Computed values

gaseous WCl2(OH)⁺, triplet, cation of: dichloro(hydroxo)tungsten by ωB97M-V//ωB97X-D3(BJ) (remark: the singlet is spin-contaminated, so the true gap may differ much; a ground state's spin is unsure) → singlet energy relative to the triplet (without ZPE) 0.01 eV
amorphous HfO2 on amorphous Al2O3, Hf atom (bonded to 6 O at 2.01 to 2.40 Å; 2.3 Å from the defect's centre; 4.8 Å into the amorphous HfO2 from the interface) at an O vacancy (charge +2; 3.1 Å into the amorphous HfO2 from the interface) in a stack by HSE06 ΔSCF (remark: atoms' shifts narrowly missed their lab check; one small model of the interface; the frozen core made Hf's shifts 21% too large in test molecules) → Hf 4f binding energy shift relative to the average inside the defect-free amorphous HfO2 0.56 eV
SiCl2* → SiCl* + Cl* on Co/Si-terminated CoSi(100) by rev-vdW-DF2 (remark: the saddle has no imaginary mode on a rigid slab) → transition-state Cl–Si bond length for the bond being broken 3.58 Å, Q_ads^TS (Bader, net) -0.40 e, ZPE correction to Ea,fwd 0.00 eV
wurtzite-type AlN with calcium substituted on 8.33% and silicon on 8.33% of the cation sites, (0001)-oriented film at -1% biaxial strain, single Al40Ca4Si4N48 special quasirandom structure by DFT-r2SCAN (remark: not checked against measurements) → c-axis longitudinal speed of sound under open-circuit conditions 10.67 km s⁻¹
the product complex of the gas-phase ligand exchange MoCl4 + Zn(C2H5)2 → Mo(C2H5)Cl3 + Zn(C2H5)Cl, triplet by ωB97X-D3(BJ) → scissile Mo–Cl bond distance 2.52 Å, Mayer bond index of the Mo-Cl bond that the reaction cleaves 0.56, scissile Zn–C bond distance 4.63 Å, Mayer bond index of the Zn-C bond that the reaction cleaves 0.00, Mo–C distance (bond formed in the reaction) 2.07 Å, Mo-C Mayer bond order (bond formed by the reaction) 1.07
gaseous ethoxytrimethylsilane (SiMe3(OEt)), C atom (bonded to 3 H and Si; one of 3 alike), molecule in isolation by r2SCAN on r2SCAN+rVV10 geometries → atoms-in-molecules (AIM) charge on C in the ground state -0.68 e, atoms-in-molecules (AIM) charge on C with the core vacancy present and its charge counted -1.38 e, initial-state C 1s CLS range over like atoms (max − min) 0.06 eV
O interstitial in amorphous In-Ga-Zn-O (In:Ga:Zn = 2:1:2), at a site where it rests at charge 0 as a peroxide ion, with O bonded to Ga at 1.93 Å, In at 2.32 Å, In at 2.50 Å, and O bonded to Ga at 1.99 Å, Zn at 2.05 Å, Fermi level at the conduction band minimum, against ½O2 by DD-PBE0 (remark: a learned potential made the glass; not checked against measurements, and a related check on crystals missed; one site in one model) → formation energy of the defect in the 0 charge state 0.91 eV
clean silicon (001) 2×1 surface under an equibiaxial in-plane strain of −1.5%, reaction SiHCl3(g) → SiHCl2* + Cl* (dissociative adsorption; the two halves go to the two atoms of one dimer) at whichever two nearby dimer atoms give the lowest path (bare Si and bare Si), 2.29 nm² slab cell by r2SCAN+rVV10 (remark: not checked against measurements) → adsorption energy prior to reaction, negative for binding -0.41 eV, energy of reaction, from isolated reactants to product -2.42 eV
freestanding (001)-oriented monoclinic ZrO2 (P21/c) thin film with a thickness of 6 cation layers, each surface carrying 1 added HF per 27 Å² by PBEsol on r2SCAN+rVV10 geometries (remark: not checked against measurements) → γ_surf (mean of both faces, relative to the crystal and free HF at 0 K) 0.13 J m-2, energy with respect to the bulk monoclinic (P21/c) phase and isolated HF at 0 K 35.1 meV per cation, ΔE per adsorbed HF with respect to the clean film (negative when adsorption is favored) -2.381 eV
Y–Ag pair (neutral atoms, isolated), pair energy minus the sum of the isolated-atom energies, lowest state found by scalar-relativistic r2SCAN (remark: not checked against measurements) → interatomic potential energy U(r) at r = 0.3 Å 10849.2 eV, interatomic potential energy U(r) at r = 0.35 Å 7415.4 eV, interatomic potential energy U(r) at r = 0.4 Å 5210.7 eV, interatomic potential energy U(r) at r = 0.45 Å 3669.3 eV, interatomic potential energy U(r) at r = 0.5 Å 2665.3 eV, interatomic potential energy U(r) at r = 0.6 Å 1519.4 eV
(010) surface of YF3, reaction Y* + 3 F* + HCOOH(g) → Y vacancy + YF2(HCOO)(g) + HF(g) at a top Y atom (originally bonded to 8 F), lateral cell area of 1.66 nm² by RPBE//r2SCAN+rVV10 (remark: r2SCAN+rVV10 missed its lab check on which materials etch) → net reaction energy per atom removed 3.27 eV
zinc-blende ZnSe, beryllium substituting for zinc, with 1 × 10²⁰ cm⁻³ of charge-neutral defects by HSE06 (partly with r2SCAN force constants) + T-matrix and Boltzmann transport (remark: the same calculation in r2SCAN missed its lab check; a lower structure may have been missed; this charge state may not be the stable one) → lattice contribution to thermal conductivity at room temperature including boundary scattering with Lb = 20 nm 3.71 W m⁻¹ K⁻¹, lattice contribution to thermal conductivity at room temperature including boundary scattering with Lb = 100 nm 7.10 W m⁻¹ K⁻¹, lattice contribution to thermal conductivity at room temperature including boundary scattering with Lb = 1000 nm 11.7 W m⁻¹ K⁻¹
rhombohedral Pb2ZrTiO6 in #160, interstitial aluminum by DFT-HSE06 (remark: a lower state may be missing; a charge may not be stable; this method missed its lab check on levels) → PL band width W(300 K) for hole capture by the +2 state 0.68 eV
clean Pt(111), one impact of a neutral 4 eV Xe atom, configuration of maximum force on the projectile, approach at 45° from perpendicular, extrapolated incoming path passing two first-layer Pt atoms at 0.44 and 1.89 Å, target temperature 0 K by PBEsol on r2SCAN geometries (remark: not checked against measurements; one trajectory, not a mean) → potential energy V (zero for the slab at rest with the projectile far away) 0.93 eV
the gas-phase dissociation Al(CF3)Cl2⁺ → Al(CF3)Cl + Cl⁺ by ωB97M-V//ωB97X-D3(BJ) (remark: not checked against measurements) → ΔE_diss(0 K) 7.48 eV
amorphous multicomponent oxide with In, Ga and Zn cations in a mole ratio of 3:1:1, 12 O atoms (those within 4 Å of the defect) at an O vacancy (charge +2; the missing O was bonded to 1 In and 2 Ga; nearest metals Ga at 2.0 Å, In at 2.1 Å, Ga at 2.3 Å, Zn at 2.7 Å and In at 3.4 Å) by DFT-r2SCAN (remark: not checked against measurements; a learned potential made the glass; without the cell's charged background, about 0.2 eV higher per unit of positive charge) → mean initial-state chemical shift in O 1s binding energy with respect to the same sites in the defect-free host 0.17 eV